InCp adsorbed on bare Cu(111), molecular adsorption, coverage 1.14 nm⁻²; r2SCAN+rVV10; shortest bond from adsorbate In to surface Cu 2.61 Å; largest change in In-C bond length on adsorption -0.191 Å; largest change in C-C bond length on adsorption 0.015 Å